Calculated properties

SiCl2F2 adsorbed on Si/Ti-terminated Ti5Si3(0001) by detailed balance with unit sticking on rev-vdW-DF2 (remark: this method missed its lab check on binding energies; the program warned about an electronic state) → log10 k_des (s⁻¹) at 200 °C -5.6, log10 k_des (s⁻¹) at 300 °C -1.8, log10 k_des (s⁻¹) at 400 °C 0.9
CH3CH(CH3)OH* on Ru(0001) at an acac precoverage of 2.5 nm⁻², 1.59 nm² cell, acac: acetylacetonate by RPBE//rev-vdW-DF2 (remark: the same calculation in rev-vdW-DF2 missed its lab check on clean surfaces; the clean surface's cell may differ in width) → adsorption energy difference from the bare surface (positive if weaker) 0.23 eV
Ti (titanium) in P6_3/mmc, [1-100]-oriented open step edge on the (0001) face, unreconstructed monolayer-high steps modeled by a (11-27) vicinal slab with 5.1 Å terraces, mean value for the two steps that alternate by RPBE on rescaled PBEsol geometries (remark: such dipoles came out smaller than the few measured ones) → step dipole moment per repeat unit (positive when it reduces the work function) 0.677 D
aqueous-phase scission of the tantalum–oxygen bond in TaO(OH)2-OTaO(OH)2 (a molecular model for Ta2O5) by the OH⁻ ion, extra explicit H2O: 6, etchant: 1 mol/L, reaction type: hydrolysis by PBE0-D3(BJ)/SMD//B3LYP-D4 (remark: this method missed its lab check; includes the metal's uptake of water; the metal may hold too few waters; forms with a further bridge, which can be much lower, were left out) → free energy of the pre-reaction complex with respect to the isolated reactants at 25 °C -130.1 kJ/mol, transition-state Gibbs energy with respect to the separated reactants (Ta–O scission, 25 °C) -75.0 kJ/mol, Gibbs free energy of the product complex relative to the separated reactants at 25 °C -92.6 kJ/mol
Cl in place of O in the a-HfO2 stack between TiN(001) electrodes, 3-fold Hf-coordinated site in a-HfO2, 8.5 Å from the electrode's outermost plane at interface 1, 8.6×10¹³ cm⁻² by r2SCAN (remark: one site in one model) → defect charge state q at the Fermi level of the electrode 1 e, change in the electrode's Bader electron count caused by the defect 0.46, Bader partial charge of Cl -0.72 e, nearest-neighbor distance of the Cl atom, to Hf 2.540 angstrom
InP (indium phosphide), substitutional Mn impurity at the In site (MnIn), charge -1, spin 5/2, about Td symmetry, nucleus: P with 1 Mn at 2.48 Å and 3 In at 2.54 Å, 2.48 Å from the atom with the most spin, mean of 4 alike by PBEsol on HSE06 geometries (remark: the isotropic part lacks core polarization; in a test radical the isotropic part was over 25% off the all-electron value) → A_iso(³¹P) 8.70 MHz, b(³¹P) (A∥ = a + 2b) 0.93 MHz
MFM capacitor at V = 0 (film: Pca21 Hf0.5Zr0.5O2 (001), both electrodes: TiN (111) with Ti termination), 8 cation planes thick, ordered alloy, rock-salt TiN strained to fit the film, abrupt single-domain model, polarization counted from cubic fluorite, with 1/2 H added for each outermost cation at its top interface, at the top electrode by PBEsol on r²SCAN+rVV10 geometries (remark: the same calculation in r2SCAN+rVV10 missed its lab check; includes any change in the interface's bonding) → electron barrier with polarization pointing away from the electrode minus that with it pointing toward the electrode -0.41 eV
CuCl(110), reaction CuBr* → Cu vacancy + CuBr(g) at a top Cu atom (originally bonded to 3 Cl), 1.60 nm² surface cell by r²SCAN+rVV10 (remark: not checked against measurements; the whole slab distorted, so it may not be the real surface) → desorption energy of the volatile etch product 3.06 eV
freestanding (010)-oriented antipolar Pbca HfO2 thin film with a thickness of 6 cation layers, hkl in the 10.0 × 5.2 × 5.0 Å cell setting, O → 2 F substitution at a coverage of 2 per 50 Å² on each surface by PBEsol on r²SCAN+rVV10 geometries (remark: not checked against measurements) → surface energy γ (mean of both faces, relative to the crystal and free HF and H2O at 0 K) 0.03 J/m², formation energy relative to bulk monoclinic P21/c and gas-phase HF and H2O at 0 K 50.0 meV per cation, E(parent bulk) − E(monoclinic P21/c bulk) 42.3 meV per cation, absolute difference in E_vac between the top and bottom surfaces 0.00 eV
initially clean Cu(100) after adsorption of 15.8 F atoms per nm², 1.01 nm² surface cell by RPBE//r²SCAN+rVV10 (remark: a rebuilt layer, which a real surface needn't reach; r2SCAN+rVV10 missed its lab check on level shifts) → φ 6.28 eV, ΔWF vs. unmodified surface 1.93 eV
baddeleyite (zirconia), substitutional Se impurity at the O site (SeO), on O bonded to 3 Zr at 2.09 Å on average, magnetization 1 μB per cell at charge +1 and 0 μB per cell at charge 0 by HISS + one-dimensional multiphonon theory with HSE06 coupling (remark: it has rearranged away from the named sites; one charge is never the lowest (negative U); the host also self-traps holes; from an extrapolated curve; such values missed their lab check badly, and real capture can be far faster) → hole-capture cross section of the 0 charge state at room temperature, direct multiphonon process 2.7e-22 cm²
amorphous Ga-Zn mixed oxide with a molar Ga-to-Zn ratio of 2:1, Ga atom (with a share of the trapped electrons; neighbours O at 1.94, 1.97 and 2.06 Å; nearest metal Zn at 2.44 Å; 3.0 Å from the defect) at interstitial H (charge -1; as a hydroxyl; nearest metals Ga at 2.4 Å, Zn at 2.7 Å, Ga at 2.7 Å, Ga at 3.0 Å and Zn at 3.1 Å) by HSE06 ΔSCF on r²SCAN geometries (remark: not checked against measurements; a learned potential made the glass; metals trap two of the electrons; without the cell's charged background, about 0.2 eV higher per unit of positive charge) → EB(Ga 2p) − ⟨EB(Ga 2p, defect-free film)⟩ -0.54 eV
clean Rh(111) single-crystal surface, ordered monolayer of the phosphonic acid C7H9O3P (R-PO(OH)2 → RPO3H* + ½ H2, R = benzyl), surface density 3.22 molecules per nm², 1 in each cell by rev-vdW-DF2 → average number of bonds to the surface 2 per molecule, average O–Rh bond length (molecule–surface) 2.12 angstrom
Hf substituting for N in free-standing single-layer h-BN by rev-vdW-DF2 → favoured charge state q for EF in the middle of the gap 0.00 e
HfF3-OHf(OH)3 in an aqueous medium, pre-attack state, target bond denoted by the dash by B3LYP-D4/C-PCM → Hf-O bond distance (bond to the leaving group) 1.922 angstrom
amorphous In-Ga oxide (In:Ga = 1:1), In atom (bonded to 5 O; 3.50 Å from the defect) at an O vacancy with one H 2.1 Å away (charge -1; as H on metal; the missing O was bonded to 1 In and 2 Ga; the metals nearest to the vacant site are Ga at 1.4 Å, In at 1.7 Å, Ga at 2.5 Å, Ga at 3.4 Å and Ga at 3.4 Å) by LAK on r²SCAN geometries (remark: such values missed their lab check, which had only other elements; a learned potential made the glass; the structure isn't a minimum in HSE06; metals trap two of the electrons, and in HSE06 such forms are almost never as stable as charge +1) → ¹¹⁵In NQCC (C_Q) 119 MHz
surface-hydroxylated alpha-Al2O3(0001) with bridged OH groups at an areal density of 15.3 nm⁻², ordered monolayer of the aminosilane C16H34F3NSi (O-H* + R-SiMe2(NMe2) → O-SiMe2R* + HNMe2, R = 12,12,12-trifluorododecyl) by r²SCAN+rVV10 on rev-vdW-DF2 geometries (remark: not checked against measurements; a small difference, which magnifies errors) → reaction energy per additional molecule as coverage goes from 2.04 to 2.56 nm⁻² (negative if favourable) -1.2 eV, reaction energy per additional molecule as coverage goes from 2.56 to 3.41 nm⁻² (negative if favourable) 2.3 eV
encounter complex in the gas-phase protolytic reaction of Ru(OH)Cl3 with H2O yielding Ru(OH)2Cl2 and HCl, singlet state by ωB97X-D3(BJ) → entropy minus the summed entropies of the isolated reactants, all at 1 bar and 298 K -153.9 J/(mol K), q_Hirshfeld (first reactant fragment) -0.18 e
the reaction SiH3CH3* → SiH2CH3* + H* on Si-terminated tetragonal WSi2(112) precovered with 16.9 F per nm², 1.24 nm² cell by RPBE//rev-vdW-DF2 (remark: the layer has a lower arrangement that the search missed; the surface itself rearranges; counts from the reactant's rearranged layer; the top may be too high, as its layer is in a higher form than the reactant's; may include a further rebuilding of the surface) → ETS − E(gas-phase reactant) 2.57 eV
the aqueous equilibrium [Mg(H3SiO4)(H2O)5]⁺ ⇌ [Mg(H3SiO4)(OH)(H2O)4] + H⁺, ligand, in any protonation state: silicate by PBE0-D3(BJ)/SMD//B3LYP-D4 with 12 explicit outer waters (remark: the same calculation in ωB97M-V/SMD missed its lab check; the method's mean absolute error on like measurements is 2.2 log units) → acid ionization constant (pK_a) at 25 °C 8.2
In4AsP3 in P-43m, Te on P's site, an ordered alloy by HSE06 (remark: this method missed its lab check) → highest thermodynamically stable charge state 1 e, lowest stable net charge 0.00 e
a-In–Ga–Zn–O with cation ratio In:Ga:Zn = 3:2:1, Ga atom (bonded to 4 O at 1.85 to 1.90 Å), undefected host, quenched structure no. 3 by r2SCAN (remark: such values missed their lab check; a learned potential made the glass) → ⁷¹Ga quadrupolar coupling constant C_Q 10.4 MHz, asymmetry parameter η of the electric field gradient tensor 0.57
HfZrO4 (HZO) in Pc, complex formed by a substitutional Si impurity at the Hf site and a substitutional N impurity at the O site (SiHf–NO), polar orthorhombic phase, Hf and Zr in alternate (001) planes, charge +2, spin 1/2, on the O site with 2 Hf and 2 Zr at a mean 2.19 Å, about C1 symmetry, nucleus: N with 1 O at 1.36 Å, 1 Si at 1.81 Å and 1 Zr at 2.39 Å, part of the defect and with the most spin by DD-PBE0 on HSE06 geometries (remark: the sign means little, as η is near 1) → ¹⁴N nuclear quadrupole coupling constant 4.87 MHz
α-cristobalite SiO2(101) slab terminated by 4.9 single Si–OH groups per nm² of surface, etch step (*CH2)SiF(CH3)2 + H2O(g) → *CH3 + SiF(CH3)2(OH)(g) (H2O breaking the last Si-C back bond), 1.63 nm² surface cell by r²SCAN+rVV10 (remark: charges from the smooth valence density) → Bader charge QB (reacting C, TS) -1.24 e, Bader charge QB (reacting Si, TS) 2.94 e, Bader charge QB (reacting O, TS) -1.36 e, Bader charge QB (reacting H, TS) 0.40 e